Task: estimate the r2SCAN+rVV10 result for La3CTe2 (C2/c).
Answer: PDOS(EF) of lanthanum 5d orbitals per eV per atom of La 0.64, PDOS(EF) of lanthanum 4f orbitals per eV per atom of La 0.085, PDOS(EF) of carbon 2p orbitals per eV per atom of C 0.14, PDOS(EF) of tellurium 5s orbitals per eV per atom of Te 0.006 and PDOS(EF) of tellurium 5p orbitals per eV per atom of Te 0.068